{"formula": "monoclinic InCu7O4", "sg": "C2/m", "case": "(001) biaxial strain, ε = -1%", "xc": "GGA-PBEsol", "lowest optical phonon at the zone centre (negative if imaginary) [cm⁻¹]": 32.79}
{"formula": "tetragonal Li2PbNAs", "sg": "P4/mmm", "case": "(001) biaxial strain, ε = -0.5%", "xc": "MACE-MPA-0 (machine-learned potential)", "volume [Å³ per atom]": 16}
{"formula": "monoclinic Ge5SnN8", "sg": "Pm", "xc": "r²SCAN", "mean electronic relative permittivity": 5.193}
{"formula": "ZrSi5N8", "sg": "I-4", "xc": "GFN1-xTB (tight binding)", "remark": "without LO-TO splitting", "highest zone-center phonon [cm⁻¹]": 839}